Computed values

[LDA] YRhTe (F-43m), -1.6% biaxial strain in the (111) plane: total energy per atom referenced to zero strain = 7.197 meV/atom, mean in-plane stress σ∥ (positive = tensile) = -3.191 GPa
[PBEsol] TiAg2Al3 (Pm): atomic volume = 16.1 Å³ per atom